Simulation summary

When B20 CoSi (space group P213) (uniaxial strain ε = +2% along [111]) is calculated with LDA, the strain energy is 4.144 meV/atom and the uniaxial stress (tension positive) is 6.471 GPa. When Cs3Rb2CuBiSb (space group R3m) (under an applied pressure of 6 GPa) is calculated with HSE, the conduction-band effective mass is 0.44 m_0. We ran HSE06+D3(BJ) on CSe2 (space group P42/mnm) (under an applied pressure of 1.5 GPa) and found that its calculated energy gap is 2.41 eV. When CdPbSeTe (space group P4/nmm) is calculated with GGA-PBEsol, the mean atomic volume is 28.4 Å³ per atom.